Simulation summary

| compound | case | theory | ionization energy [eV] |
|---|---|---|---|
| NiRb3O2 | (100)-oriented film, about 9 Å thick, with K for the outermost Rb | DFT-HSE06 | 2.3 |